PBEsol predicts that VZr2CN2 in Imm2 has a lowest zone-center optical phonon frequency (negative if imaginary) of 166.6 cm^-1.